DFT results

| Crystal | Space group | Case | Functional | Remark | Result |
|---|---|---|---|---|---|
| dizirconium silicide | I4/mcm, No. 140 | Zr vacancy | PBEsol + dilute-defect thermodynamics | the same calculation in r2SCAN missed its lab check on diffusion in compounds | apparent defect formation energy at 300 °C, stoichiometric composition 3.88 eV; apparent defect formation energy at 300 °C, 0.2 at.% excess Si 3.07 eV; apparent defect formation energy at 300 °C, 0.2 at.% excess Zr 4.90 eV |
| a-Al2O3 slab with 7.2 surface OH per nm² | - | reaction [C5H7O2]* + Mo(PhEt)2 → [C5H7O2]Mo(PhEt)* + PhEt (Mo(PhEt)2 = bis(ethylbenzene)molybdenum) at a full inhibitor layer of acetylacetone (enol) (bound by Hacac + OH* → C5H7O2* + H2O; 3.6 per nm²), less one molecule per cell,, surface cell area 1.11 nm², p = 10 Pa | transition-state theory on optB88-vdW//r2SCAN+rVV10 | not checked against measurements; one patch of a glass that a learned potential made; the slab has a lower form; with estimated vibrations | E_a for desorption of the gaseous product (Arrhenius, 250 °C) 0.77 eV; common logarithm of k_des in s⁻¹ for the volatile product at 250 °C 9.4 |
| aqueous oxidation of the Ge-Si bond of GeH-Si at a corner of a ten-atom cage cut from silicon and capped with H, as on a (111) face, with Si elsewhere (a cluster model of SiGe) by peracetic acid | - | 3 extra explicit H2O, [etchant] = 1 M, multistep oxidation pathway | ωB97M-V/SMD//B3LYP-D4 | this method missed its lab check | free energy of the pre-reaction complex with respect to the isolated reactants at 25 °C 22.3 kJ mol⁻¹; Gibbs free energy of the first transition state (Si-O bond formation and 2 H transfers) relative to the separated reactants at 25 °C 94.8 kJ mol⁻¹; ΔG (separated reactants → intermediate, bond uncleaved, T = 25 °C) 91.0 kJ mol⁻¹; Gibbs energy of the second transition state relative to the separated reactants (Ge-O forms, Ge-Si breaks, O-O breaks and 2 H transfers, 25 °C) 115.3 kJ/mol; free energy of the product complex with respect to the isolated reactants at 25 °C -381.1 kJ mol⁻¹ |
| oxygen vacancy in amorphous InGaZnO4 | - | O coordination 2 In + 1 Zn, mean of 3 sites | HSE06 | a learned potential made the glass; not checked against measurements; the RPA puts such levels lower in energy; some of its traps are shallow in r2SCAN, and may ionise in a larger cell | (2+/0) charge transition level below the CBM 0.20 eV; trap depth below E_C of the (+2/0) level, after any downhill migration hop in each charge state 0.20 eV; ε(+2/0) referenced downward from E_CBM, both charge states constrained to one site 0.20 eV |
| Mo2C | Pbcn | interstitial H, most stable site, H next to 6 Mo and 2 C | r2SCAN | - | nearest H–Mo separation 2.09 angstrom; nearest H–C separation 2.42 angstrom; shortest distance from H to any Mo site of the undistorted host lattice 2.07 angstrom |
| the asymmetric 40.5° grain boundary (5 -14 3)/(-5 -13 6) (Σ23) in CsCl-type OsAl | - | - | r2SCAN | not checked against measurements; a lower structure may exist | grain boundary energy per unit area 1.63 J m⁻² |
| bare RuAl(110) | - | Cl atom (bonded to Mo, and to Al and 2 Ru of the surface) of intact adsorbed MoO2Cl2, coverage 1.00 per nm² | r2SCAN+rVV10 | partly dissociated, with a bond stretched by over 18%; at best metastable, as a reacted form is lower | bond length d(Cl-Mo) 2.78 angstrom; adsorbate–substrate bond distance d(Cl–Al) 2.46 angstrom; shortest Cl–Ru bond length to the surface 2.56 angstrom; max. Cl-Ru bond length (adsorbate-substrate) 2.68 angstrom; vertical distance above the highest heavy atom of the adsorbate-free surface 2.0 angstrom |
| Cu(110) slab with a single B-for-Cu substitution at 2.5 Å depth | - | - | r2SCAN+rVV10 on rescaled rev-vdW-DF2 geometries | the same calculation in rev-vdW-DF2 missed its lab check on pure metals; reference state: a whole plane shifted sideways, so it may depend on the slab's size | ΔE_seg (this site minus the equivalent site at 3.7 Å depth) -0.11 eV |
| gas-phase reaction Ti(CH3)2Cp2 → Ti(CH3)2Cp + Cp | - | - | ωB97M(2)//PBE0-D3(BJ) | not checked against measurements | ΔH_298K of reaction 351.2 kJ mol⁻¹ |
| single Mo atom on freestanding pristine monolayer 1H-WSe2 | - | at its final position after adsorption | r2SCAN+rVV10 | - | Mo Bader charge 0.33 e; Hirshfeld magnetic moment of Mo 5.04 μ_B; net spin moment 6 μ_B; minimum Mo–Se separation 2.85 angstrom |
| formation of the Cl⁺ fragment ion from gaseous SiOClBr⁺ by neutral loss of SiOBr | - | - | ωB97M-V//ωB97X-D3(BJ) | not checked against measurements | D(0 K) 6.80 eV |
| the gas-phase reaction SiH4 → SiH3 + H | - | - | a collision-limit estimate on CCSD(T)//PBE0-D3(BJ) | not checked against measurements | maximum possible log10 k∞ at 200 °C, k∞ in s⁻¹ -25.1; maximum possible log10 k∞ at 300 °C, k∞ in s⁻¹ -17.6; maximum possible log10 k∞ at 400 °C, k∞ in s⁻¹ -12.4 |
| Cu2O(100) with 5.6 bridging OH per 100 Å² (model for the native oxide on copper) | - | reaction [C2H3O2]* + Ru(EtCp)2 → EtCp* + [C2H3O2]Ru(EtCp)* (Ru(EtCp)2 = bis(ethylcyclopentadienyl)ruthenium) at a full inhibitor layer of acetic acid (bound by AcOH + OH* → C2H3O2* + H2O; 5.6 per nm²), less one molecule per cell,, surface cell area 1.43 nm², p = 10 Pa | transition-state theory on HSE06-D3(BJ)//r2SCAN+rVV10 | not checked against measurements; from a constrained structure, not a true saddle; the constraint may raise the top; the product can fall back, so it assumes a further step that takes 1 s; with estimated vibrations | log10 of the site-normalised net rate (s⁻¹) at 150 °C, parallel reactions not considered -43.2; log10 of the site-normalised net rate (s⁻¹) at 250 °C, parallel reactions not considered -37.7; log10 of the site-normalised net rate (s⁻¹) at 350 °C, parallel reactions not considered -34.0 |
| XeF2/chlorinated m-HfO2(-111) with 2.3 terminal + 6.9 bridging Cl nm⁻² | - | coverage 0.76 per nm², reacted: split into Xe (unbound) and 2 × F (on Hf), 2 Xe-F bonds opened | ωB97M-V//r2SCAN+rVV10 | not checked against measurements; other products may be lower | reaction energy for chemisorption from the gas, with reaction at the surface (negative = exothermic) -3.69 eV |
| InMe3 adsorbed on W(110), with half a layer of O in threefold hollows (2×1) | - | coverage 0.88 per nm², reacted: split into InCH3 (on W) and 2 × CH3 (on W), 2 In-C bonds opened | rev-vdW-DF2 | not checked against measurements; other products may be lower | reaction energy for chemisorption from the gas, with reaction at the surface (negative = exothermic) -2.13 eV |
| a-In–Ga–Zn–O with cation ratio In:Ga:Zn = 5:1:3 | - | In atom (bonded to 5 O; 3.89 Å from the defect) at an O vacancy holding two H (charge +2; as one H on metal and a hydroxyl; the missing O was bonded to 2 In and 1 Zn; nearest metals In at 2.0 Å, In at 2.1 Å, Zn at 2.3 Å, In at 3.2 Å and Zn at 3.3 Å) | LAK on r2SCAN geometries | such values missed their lab check, which had only other elements; a learned potential made the glass | ¹¹⁵In C_Q 151 MHz |
| (2×1)-reconstructed silicon (100) surface with one fluorine atom bonded to each dimer atom | - | one impact of a neutral 5 eV Cl atom, incident along the normal, on a line that passes 1.31 Å from Si 2.5 Å below the top and 0.63 Å from Si 3.9 Å below the top, slab at 0 K, depths below the host's highest atom, negative above it | r2SCAN molecular dynamics | one trajectory, not a mean | projectile–nearest-atom separation at 1.3 fs 3.24 angstrom; projectile–nearest-atom separation at 13.2 fs 2.79 angstrom; projectile–nearest-atom separation at 25.3 fs 2.43 angstrom; projectile–nearest-atom separation at 37.6 fs 2.25 angstrom; projectile–nearest-atom separation at 50.1 fs 2.36 angstrom; projectile–nearest-atom separation at 62.2 fs 2.71 angstrom |
| intermediate of the gas-phase ligand exchange Nb((CH3)3CN)(N(CH3)2)3 + BH3 → NbH((CH3)3CN)(N(CH3)2)2 + BH2N(CH3)2 | - | 2S+1 = 1, both reactant-side and product-side bonds present | ωB97X-D3(BJ) | - | Nb–N distance (bond broken in the reaction) 2.24 angstrom; Nb-N MBO (bond broken on reaction) 0.32; B–H distance (bond broken in the reaction) 1.26 angstrom; B-H MBO (bond broken on reaction) 0.77; Nb-H internuclear distance for the bond formed in going from reactants to products 2.15 angstrom; bond order (Mayer) of the Nb–H bond formed on going from reactants to products 0.19 |
| an intermediate of the gas-phase ligand exchange Nb(N(CH3)2)5 + AlH3 → NbH(N(CH3)2)4 + AlH2(N(CH3)2) | - | singlet, with both the old and the new bonds | PBE0-D3(BJ)//ωB97X-D3(BJ) | not checked against measurements | enthalpy relative to the separated reactants at 298 K -158.2 kJ mol⁻¹ |
| H2O(ads) on clean Ir(111) | - | undissociated, 0.98 molecules/nm² | RPBE | - | closest bonding distance of adsorbate O to surface Ir 2.45 angstrom |
| electron-impact ion-pair formation from gas-phase ZrF2(NH2) giving ZrF(NH2)⁺ and F⁻ | - | - | ωB97M-V//ωB97X-D3(BJ) | not checked against measurements | thermochemical threshold at 0 K 10.12 eV |
| loss of hydrogen to the surface, cyclo[CH2CH2CH2CHCH]* → cyclo[CH2CH2CHCHCH]* + H*, on Ni-terminated δ-Ni2Si(100) (axes b < a < c) | - | - | r2SCAN+rVV10//rev-vdW-DF2 | not checked against measurements | ΔE of reaction with adsorbates at infinite separation 0.41 eV |
| S substitutional at the O site of freestanding single-layer SnO | - | - | rev-vdW-DF2 | such values missed their lab check | (+/0) charge transition level above the VBM -0.30 eV; (+/0) charge transition level below the CBM 3.35 eV; vacuum-referenced (+1/0) charge transition level -5.88 eV; (0/-) charge transition level above the VBM 2.77 eV; (0/-) charge transition level below the CBM 0.27 eV; vacuum-referenced (0/-1) charge transition level -2.81 eV |
| unsupported (-111) nanosheet comprising 5 cationic layers of m-ZrO2 (P21/c) | - | H2O coverage of 6 per 44 Å² on each side | LDA on r2SCAN+rVV10 geometries | not checked against measurements; some molecules are loosely bound and turn easily; sensitive to the arrangement of H | unsigned vacuum potential jump ΔV_vac between opposite faces 0.01 eV |
| anatase TiO2 with 1 Ca for Ti and 2 Ta for Ti in 8 formula units | - | lowest arrangement found, stress-free | HSE06 on r2SCAN+rVV10 geometries | the same calculation in r2SCAN+rVV10 missed its lab check; these methods wrongly put other TiO2 phases below rutile | energy difference ΔE relative to the rutile structure -99.6 meV per formula unit |
| beta-gallium(III) oxide | C2/m, No. 12 | Cr at the Ga position, Ga site with 4 O ligands, mean bond length 1.84 Å, net spin moment 0 μB when the charge is +3 and 1 μB when it is +2 | HSE06 | the host also self-traps holes; such energies were too low in their lab check | vertical photoionization energy for hole emission from charge state +3 1.51 eV |
| bare α-MoO3(010) | - | ligand transfer O* + PCl3 → O-PCl2* + Cl*, which hands Cl to a top Mo atom (originally bonded to 6 O), 1.29 nm² cell | r2SCAN+rVV10 | not checked against measurements; a structure isn't fully relaxed; its electronic state is in doubt; the slab may be too thin | ΔE_rxn (separated reactants → product) -0.21 eV |
| a-In–Ga–Zn–O with cation ratio In:Ga:Zn = 1:1:4 | - | Zn atom (bonded to 4 O; to 5 O without the defect; 2.30 Å from the defect) at interstitial H (charge +1; as a hydroxyl; nearest metals Zn at 2.3 Å, Ga at 2.5 Å, Zn at 2.5 Å, In at 2.6 Å and Zn at 2.9 Å) | LAK on r2SCAN geometries | such values missed their lab check; a learned potential made the glass; includes a lasting rearrangement of the glass | ⁶⁷Zn C_Q 19.6 MHz |
| tetragonal (P42/nmc) phase of ZrO2 with cation-site Ga on 12.5% of cation sites and anion-site F on 6.25% of anion sites | - | fully relaxed, single Zr28Ga4O60F4 SQS | r2SCAN | the same calculation in r2SCAN+rVV10 missed its lab check | total energy relative to the ferroelectric orthorhombic phase (Pca21) -8.9 meV per formula unit |
| NiAl | Pm-3m | free-standing 1.21 nm thick (110) film, 6 atomic layers, 300 K, current along [1-10] | PBEsol on rescaled r2SCAN geometries | not checked against measurements | ballistic conductance per unit width for a Fermi level shift of -0.2 eV 15.9 G₀/nm; ballistic conductance per unit width for a Fermi level shift of -0.1 eV 14.7 G₀/nm; ballistic conductance per unit width for a Fermi level shift of +0.1 eV 14.2 G₀/nm; ballistic conductance per unit width for a Fermi level shift of +0.2 eV 14.5 G₀/nm |
| alpha-quartz silicon dioxide | P3221, No. 154 | Nb at the Si position, spin state with total moment 0 μB for defect charge +1 and 1 μB for defect charge 0 | r2SCAN | the carrier changes its orbital on the way; from an extrapolated curve; such barriers missed their lab check, and real ones can be far lower | classical barrier to electron trapping by the defect in charge state +1, from configuration-coordinate curves 0.23 eV |
| the aqueous cleavage of the Si-N bond of Si(CH2SiH3)(OH)2-NHSiH3 (a cluster model of SiCN) by HF with H3O⁺ | - | 3 further explicit waters, etchant at 1 mol/L, its parts already together, associative path | r2SCAN-D4/SMD//B3LYP-D4 | this method missed its lab check; the change with temperature is unreliable; ωB97M-V's Si-N barriers are far below those from measured etch rates | lg(k/s⁻¹) per bond from Eyring theory at 80 °C and c(preassociated etchant) = 1 mol/L 7.6 |